- zinc-blende Ge₀.₅Si₀.₅, Nᵢ center: HSE06 hybrid DFT distance from the N atom to its nearest neighbour, Si (charge +1) 1.74 Å, distance from the N atom to its nearest neighbour, Si (charge 0) 1.72 Å, distance from the N atom to its nearest neighbour, Si (charge -1) 1.70 Å